Calculated properties

An antimony vacancy defect ($\mathrm{v_{Sb}}$) in Sr$_{4}$SbAsO [I4mm, No. 107] (in the growth that favours it most) was studied in r2SCAN+rVV10 with HSE06 band edges, where its formation energy (charge +2, Fermi level at VBM) equals -1.21 eV, its formation energy (charge +1, Fermi level at VBM) equals -0.61 eV and its formation energy (charge 0, Fermi level at VBM) equals 1.12 eV.
Within r2SCAN+rVV10 with HSE06 band edges, oxygen on the phosphorus site ($\mathrm{O_{P}}$) in CdSnSbP [Cc, No. 9] (in the growth that favours it most) (remark: further charges may be stable) is found to have a formation energy (charge +1, Fermi level at VBM) of 1.71 eV, a formation energy (charge 0, Fermi level at VBM) of 2.08 eV and a formation energy (charge -1, Fermi level at VBM) of 2.36 eV.
A gallium-on-aluminum antisite defect ($\mathrm{Ga_{Al}}$) in chalcopyrite GaAlN$_{2}$ (in the growth that favours it most) was studied in r2SCAN with HSE06 band edges, where its formation energy (charge 0, Fermi level at VBM) equals 0.06 eV.
Interstitial N in GaAl3N4 [Pmn21] (in the growth that favours it most) was studied in r2SCAN with HSE06 band edges, where its formation energy (charge +3, Fermi level at VBM) equals 3.13 eV, its formation energy (charge +2, Fermi level at VBM) equals 3.08 eV, its formation energy (charge +1, Fermi level at VBM) equals 3.55 eV, its formation energy (charge 0, Fermi level at VBM) equals 5.80 eV, its formation energy (charge -1, Fermi level at VBM) equals 8.38 eV and its formation energy (charge -2, Fermi level at VBM) equals 14.13 eV.